First-principles data

HISS + transition-state theory with r2SCAN prefactors gives interstitial hydrogen in amorphous indium gallium zinc oxide (In:Ga:Zn = 3:2:1) (realization no. 1 of the 174-atom cell) (remark: a learned potential made the glass; the activation energy is too high, to judge by measurements) a defect diffusivity at 100 °C in charge state +1, as log10(D in cm²/s) of -18.8, a defect diffusivity at 200 °C in charge state +1, as log10(D in cm²/s) of -15.3, a defect diffusivity at 300 °C in charge state +1, as log10(D in cm²/s) of -13.0 and a defect diffusivity at 400 °C in charge state +1, as log10(D in cm²/s) of -11.4.

transition-state theory with Eckart tunneling on PBE0-D3(BJ)//ωB97X-D3(BJ) gives the gas-phase ligand exchange Nb(N(CH3)2)5 + Si2H6 → NbH(N(CH3)2)4 + CH3N(CH3)SiH2SiH3 (remark: not checked against measurements) a log₁₀[k∞(100 °C)/(cm³ molec⁻¹ s⁻¹)] of -22.7, a log₁₀[k∞(200 °C)/(cm³ molec⁻¹ s⁻¹)] of -21.4, a log₁₀[k∞(300 °C)/(cm³ molec⁻¹ s⁻¹)] of -20.5 and a log₁₀[k∞(400 °C)/(cm³ molec⁻¹ s⁻¹)] of -19.8.